First-principles data

With r2SCAN+rVV10, we obtain for a freestanding ZrO2 membrane with (101) faces and 3 cation layers, derived from the polar oIII polymorph (Pca2_1) (polar axis c, bare, faces named by its polarization as cut) (remark: not checked against measurements; the film left that phase as it relaxed, and what it became depends on the search) a cation sublattice layer spacing L1–L2 (L1 at the positive face of the polarization P) of 1.670 Å and a cation sublattice layer spacing L2–L3 (L1 at the positive face of the polarization P) of 1.670 Å.